DFT results

freestanding HfO₂ membrane with (001) faces and 6 cation layers, derived from the monoclinic P21/c polymorph, 1×2 cell, bare | r²SCAN+rVV10 (remark: not checked against measurements) | surface energy (mean of both faces): 1.96 J/m^2 | E_rel (reference: bulk monoclinic P21/c): 536.1 meV per cation | abs. face-to-face vacuum-level offset: 0.00 eV
a free-standing (111) film of 5 cation layers cut from polar orthorhombic (Pca21) Hf0.5Zr0.5O2, polar axis c, Hf and Zr in alternate planes, with 1 × (NH2⁻ added on the positive face and H⁺ added on the negative face) per 45 Å² cell | r²SCAN+rVV10 (remark: not checked against measurements) | surface energy (mean of both faces, relative to the crystal and free NH3 at 0 K): 1.31 J/m^2 | relative energy (references: bulk monoclinic P21/c and free NH₃, 0 K): 408.5 meV per cation | energy of the parent bulk crystal relative to the bulk monoclinic (P21/c) phase: 38.7 meV per cation | E(products) − E(reactants) per pair of charges put on the faces when the bare slab takes up NH₃: -2.022 eV
(401) iridium surface in Fm3̄m, No. 225, unreconstructed, vicinal to (100) | GGA-PBEsol (remark: not checked against measurements) | surface energy: 3.49 J/m^2
Rh2Si in Pnma, (011) surface, outer planes as cut: Rh2/Rh2/Rh2/Si2 at depths of 0.0/0.4/1.3/1.4 Å, axes: 5.5 × 3.9 × 7.4 Å | optB88-vdW//rev-vdW-DF2 (remark: not checked against measurements) | surface energy (at mid-range chemical potentials): 2.62 J/m^2
unsupported w-AlN(0001) film (P6_3mc, 3 cation layers), 2×2 cell, with 3 × (F⁻ added on the positive face and H⁺ added on the negative face) per 33 Å² cell | PBEsol on r²SCAN+rVV10 geometries (remark: not checked against measurements) | surface energy (mean of both faces, relative to the crystal and free HF at 0 K): -0.05 J/m^2 | excess energy over bulk wurtzite (space group P63mc) and isolated HF at 0 K: -18.4 meV per cation
a free-standing (100) film of 8 cation layers cut from body-centred tetragonal (P42/mnm) ZnO, indexed on a 5.5 × 5.5 × 3.3 Å cell, bare | LDA on r²SCAN+rVV10 geometries (remark: not checked against measurements) | surface energy (mean of both faces): 0.78 J/m^2 | energy referenced to the bulk hexagonal wurtzite (P63mc) crystal: 181.7 meV per cation | energy of the crystal that it was cut from relative to the bulk wurtzite (P63mc) phase: 73.0 meV per cation | abs. face-to-face vacuum-level offset: 0.01 eV
freestanding ZrO₂ membrane with (001) faces and 3 cation layers, derived from the monoclinic P21/c polymorph, bare | r²SCAN on r²SCAN+rVV10 geometries (remark: not checked against measurements; it may have no barrier to the lower form; only metastable) | surface energy (mean of both faces): 1.79 J/m^2 | E_rel (reference: bulk monoclinic P21/c): 998.1 meV per cation | abs. face-to-face vacuum-level offset: 0.23 eV
unsupported w-GaN(101̄0) film (P6_3mc, 4 cation layers), bare | r²SCAN on r²SCAN+rVV10 geometries (remark: not checked against measurements) | surface energy (mean of both faces): 1.87 J/m^2 | energy referenced to the bulk hexagonal wurtzite (P63mc) crystal: 482.0 meV per cation | abs. face-to-face vacuum-level offset: 0.00 eV
(101̄1) Al₅W surface in P6₃22, No. 182, outer planes as cut: Al/Al/Al/Al at depths of 0.0/0.3/0.7/1.0 Å | RPBE//rev-vdW-DF2 (remark: not checked against measurements) | surface energy (at mid-range chemical potentials): 1.35 J/m^2
(110) hafnium monosilicide surface in Pnma, No. 62, outer planes as cut: Hf/Hf/Si/Si at depths of 0.0/0.5/0.9/1.2 Å, axes: 6.9 × 3.8 × 5.2 Å | rev-vdW-DF2 (remark: not checked against measurements) | surface energy (at mid-range chemical potentials): 2.51 J/m^2 | surface energy (Si-poor limit): 2.36 J/m^2 | surface energy (Si-rich limit): 2.66 J/m^2
(112̄1) Al₃Ni₂ surface in P3̄m1, No. 164, outer planes as cut: Al/Ni/Al/Ni at depths of 0.0/0.4/0.7/0.9 Å, axes: 4.0 × 4.0 × 4.9 Å | r²SCAN+rVV10//rev-vdW-DF2 (remark: not checked against measurements) | surface energy: 2.46 J/m^2
free-standing Al₂O₃(001) (θ parent phase, C2/m, thickness of 6 cation layers), indexed on a 11.8 × 2.9 × 5.6 Å cell, 2×1 cell, with 2 × (O replaced by 2 F) on each face per 34 Å² cell | r²SCAN on r²SCAN+rVV10 geometries (remark: not checked against measurements) | surface energy (mean of both faces, relative to the crystal and free HF and H2O at 0 K): -0.78 J/m^2 | energy relative to the bulk α (corundum, R-3c) phase and free HF and H2O at 0 K: -84.1 meV per cation | energy of the crystal that it was cut from relative to the bulk α (corundum, R-3c) phase: 54.6 meV per cation | reaction energy ΔEr of the pristine film with HF, releasing H₂O, per O replaced by 2 F (negative if favourable): -3.504 eV | abs. face-to-face vacuum-level offset: 0.00 eV
(101̄0) pentatitanium trisilicide surface in P6₃/mcm, No. 193, outer planes as cut: Ti2Si2/Ti2/Ti2/Si2 at depths of 0.0/1.6/2.2/2.5 Å | rev-vdW-DF2 (remark: not checked against measurements) | surface energy (at mid-range chemical potentials): 2.39 J/m^2 | surface energy (Si-poor limit): 2.48 J/m^2 | surface energy (Si-rich limit): 2.30 J/m^2
MoSi2, (4 3 -1) surface, C11b structure, unreconstructed, vicinal to (110), third lowest-energy edge termination in PBEsol at midway chemical potentials, whose least coordinated atom is Mo with 5 neighbours, with 1 fewer Si atom per period than the crystal and its terraces would have | LDA on rescaled PBEsol geometries (remark: not checked against measurements) | surface energy (chemical potentials midway between the pure elements' limits): 2.91 J/m^2
self-supporting (112)-cut sheet of tetragonal anatase (I41/amd) TiO₂ made up of 6 layers of cations, with 1 HCl taken up on each face per 29 Å² cell | LDA on r²SCAN+rVV10 geometries (remark: not checked against measurements) | surface energy (mean of both faces, relative to the crystal and free HCl at 0 K): 0.27 J/m^2 | mean HCl uptake energy per molecule, relative to the adsorbate-free film (negative if downhill): -1.485 eV
Pd2Si in P-62m, (10-10) surface, outer planes as cut: Si/Pd/Pd2Si/Pd at depths of 0.0/0.4/1.9/3.4 Å | RPBE//rev-vdW-DF2 (remark: not checked against measurements) | surface energy (at mid-range chemical potentials): 1.51 J/m^2